First-principles data

Mn₃Ni₂Zn [P4/mmm] by r2SCAN => density 7.37 g/cc, formation energy with respect to competing phases -1 meV atom⁻¹, cohesive energy 3.64 eV/atom, electronic density of states at the Fermi level N(EF) 0.37 per eV per atom
W₂SiS₆ [Aem2] by r²SCAN+rVV10 => density 4.76 g/cc, formation energy with respect to competing phases 29 meV atom⁻¹, cohesive energy 5.29 eV/atom